{"compound": "amorphous InGaZnO4 (cooled at 270 K/ps)", "system": "O atom (neighbours Ga at 1.77 Å (which has 4 O), Ga at 1.86 Å (4 O), In at 2.10 Å (5 O); 3.3 Å from the defect) at an O vacancy (charge +2; the missing O was bonded to 1 In and 2 Ga; nearest metals Ga at 2.1 Å, In at 2.2 Å, Ga at 2.4 Å, Zn at 3.0 Å and Ga at 3.0 Å)", "method": "LAK with a full core hole on r2SCAN geometries", "remark": "such values missed their lab check; a learned potential made the glass; includes a lasting rearrangement of the glass", "defect-induced shift of the same atom's O K-edge onset [eV]": -0.08, "O K-edge NEXAFS centroid shift referenced to the same atom without the defect [eV]": -0.13}